Computed values

vdW-DF predicts that W at the Mo position (site 1 of 4) in trigonal ordered MoS$_{1.25}$Se$_{0.75}$ (space group P3m1) (1 out of 12) (remark: doubtful: it includes the strain energy of another functional's geometry) has a substitution energy E$_{sub}$ of 0.3 eV.
r²SCAN gives Au at the Pt position in orthorhombic Al$_4$IrNiPtRu (space group Pmmm) (1 out of 4) a substitution energy E$_{sub}$ of 1.8 eV.
GGA-PBE gives Bi at the Pb position in rock-salt PbSe (space group Fm$\bar{3}$m) (1 out of 16) (remark: doubtful) a substitution energy E$_{sub}$ of 0.9 eV.
PBEsol+D3(BJ) predicts that Bi at the Zn position in orthorhombic ordered Mg$_{0.5}$Cd$_{0.25}$Zn$_{0.25}$O (space group Pmm2) (1 out of 4) (remark: doubtful: it includes the strain energy of another functional's geometry) has a substitution energy E$_{sub}$ of 3.1 eV.
MACE-MPA-0 (machine-learned potential) predicts that Li at the Mg position in orthorhombic Ag$_2$Mg (space group Immm) (1 out of 9) has a substitution energy E$_{sub}$ of 0.1 eV.
GGA-PBEsol gives B at the Si position (site 3 of 3) in monoclinic Ge$_7$Si$_5$Sn$_2$ (space group Cm) (1 out of 10) (remark: doubtful: it relaxed to a cell whose proportions differ from the given one's by over 8%) a substitution energy E$_{sub}$ of 1.0 eV.
SevenNet-0 (machine-learned potential) predicts that Hg at the Li position (site 1 of 2) in rhombohedral ordered LiTa$_{0.5}$Nb$_{0.5}$O$_3$ (space group R3) (1 out of 8) has a substitution energy E$_{sub}$ of 4.5 eV.
PBEsol+D3 gives Pb at the In position in a sheet of ordered In$_{0.5}$Ga$_{0.5}$Se (1 out of 8) (remark: doubtful: it includes the strain energy of another functional's geometry) a substitution energy E$_{sub}$ of 1.3 eV.
MACE-MPA-0 (machine-learned potential) gives P at the Ge position in orthorhombic C$_3$GeSi$_4$ (space group Amm2) (1 out of 4) a substitution energy E$_{sub}$ of -1.4 eV.
LAK gives Ru at the Ir position in gamma-Ir$_2$Zn$_{11}$ (1 out of 4) (remark: doubtful: it includes the strain energy of another functional's geometry) a substitution energy E$_{sub}$ of 0.8 eV.
GGA-PBEsol predicts that Sn at the Sb position in famatinite-type Cu$_3$SbSe$_4$ (1 out of 4) has a substitution energy E$_{sub}$ of -0.9 eV.
GGA-PBE gives As at the Se position (next to 2 Cd and 2 Hg) in orthorhombic ordered Cd$_{0.75}$Hg$_{0.25}$S$_{0.5}$Se$_{0.5}$ (space group Pmm2) (1 out of 8) (remark: doubtful) a substitution energy E$_{sub}$ of 1.6 eV.
PET-OMat-S (machine-learned potential) predicts that Cl at the S position (next to 3 Zr) in hexagonal MoS$_4$Zr (space group P$\bar{6}$m2) (1 out of 16) (remark: doubtful: it includes the strain energy of another functional's geometry) has a substitution energy E$_{sub}$ of -1.1 eV.
r2SCAN+D3(BJ) predicts that Sb substituting for Se (next to 2 Hf and 1 Pt) in HfPtS2Se2 (space group Pm) (1 in 8) has a substitution energy E$_{sub}$ of 1.7 eV.
GGA-PBEsol predicts that W at the Zr position in hexagonal B$_4$TaZr (space group P6/mmm) (1 out of 4) has a substitution energy E$_{sub}$ of 3.0 eV.
SevenNet-0 (machine-learned potential) predicts that S at the O position (site 1 of 4) in orthorhombic CdO$_6$Sn$_5$ (space group Pmm2) (1 out of 12) (remark: doubtful: it includes the strain energy of another functional's geometry) has a substitution energy E$_{sub}$ of 1.9 eV.